Simulation summary

Compound; Space group; System; Functional; Result; experiment
ZrTaCN; P3m1; -1.5% biaxial (0001) strain at constant perpendicular cell length; DFT (PBE); "mean distance to the nearest neighbour 2.222 Å; shortest distance from Zr to its first shell of neighbours 2.266 Å; longest distance from Zr to its first shell of neighbours 2.308 Å"; -
CoNiAl2; P21; -; PET-OMat-S (machine-learned potential); volume 12.2 Å³ per atom; -
zirconium(IV) selenide; -; two-dimensional (2D) nanosheet, in the unit cell of TiSe2; DFT (r2SCAN); theoretical band gap 0.00 eV; -
PbTl2GeTe2; -; two-dimensional (2D) nanosheet, uniaxial ε = +1.2% along the shortest lattice translation; DFT (PBE); theoretical band gap 0.00 eV; -
VTaSe4; P-6m2; AFM, alternating (0001) planes; PBE+D3(BJ); theoretical band gap 0.00 eV; -
Y2CdSe4; Fd-3m; at 1.5 gigapascals; DFT (LDA); volume 26.4 Å³ per atom; -
RbCsAu6S4; Cm; -; PBEsol+D3(BJ); theoretical band gap 1.38 eV; -
InScNP; P3m1; -; GW (G0W0 from PBE); theoretical band gap 1.69 eV; -
V4CP2; P-62m; -; BLYP; theoretical band gap 0.00 eV; -
Cu2CoAl; P-3m1; +1.5% [0001] uniaxial strain; PET-OMat-S (machine-learned potential); volume 12.5 Å³ per atom; -
Sr2TiHfO6; Fm-3m; -; DFT (PBEsol); formation energy -3.38 eV per atom; -
yttrium orthotantalate; P-4m2; at 2 gigapascals; GW (G0W0 from LDA); theoretical band gap 4.01 eV; YTaO4 (phase not stated) at ambient pressure: optical gap = 5.0 eV (luminescence excitation spectrum)